First-principles data

With PET-OMat-S (machine-learned potential), we obtain for Co<sub>2</sub>Cu (P-3m1) a Voigt–Reuss–Hill shear modulus of 77.73 GPa, a Hill-averaged Young's modulus of 203.1 GPa, an elastic constant C<sub>11</sub> of 314.0 GPa, an elastic constant C<sub>12</sub> of 125.9 GPa, an elastic constant C<sub>13</sub> of 93.51 GPa and an elastic constant C<sub>33</sub> of 318.6 GPa.